Computed values

Q: What does HSE give for a Bi substitutional on Zn (BiZn) in wurtzite zinc oxide in P63mc (charge +2, spin 1/2, about C3v symmetry, nucleus: Bi with 4 O at 2.10 to 2.11 Å, part of the defect, 2.1 Å from the atom with the most spin) (remark: the isotropic part lacks core polarization)?
A: The ²⁰⁹Bi Axx (principal hyperfine value of smallest magnitude) is 19467 MHz, the ²⁰⁹Bi hyperfine coupling, principal component of middle absolute value is 19467 MHz and the ²⁰⁹Bi hyperfine tensor eigenvalue largest in magnitude is 19504 MHz.